Calculated properties

r2SCAN run on amorphous InGaZnO4, 96 O atoms, defect-free, quenched sample 8 (remark: such values missed their lab check; a learned potential made the glass) finished: mean size of the quadrupole coupling C_Q of ¹⁷O (over all) = 3.61 MHz, mean size of the quadrupole coupling C_Q of ¹⁷O (over the 48 bonded to 3 metals) = 4.60 MHz, mean size of the quadrupole coupling C_Q of ¹⁷O (over the 47 bonded to 4 metals) = 2.55 MHz